Calculated properties

Within PW91, K₂Cd₃Ga₃ in R3m, rhombohedral is found to have a V/N of 25.8 Å3/atom. Within PBEsol0, YScIn₂N₄ in P2/m, monoclinic is found to have a computed energy gap of 3.74 eV.